First-principles data

Calculations on C₁₂H₁₆ClN₅O₂S (P1̄) with r2SCAN+SOC yield a r2SCAN+SOC band gap of 2.93 eV.